Calculated properties

compound & space group & functional & result \\
\hline
YOs & P63/mmc & optB88-vdW & electronic density of states near the Fermi level (within about 0.2 eV) 0.382 states/eV per atom; mean Fermi velocity ⟨vF⟩ 7.243 10⁵ m/s \\
As₂Ta & P4/nmm, tetragonal & DFT-PBEsol & enthalpy of formation -0.28 eV/atom \\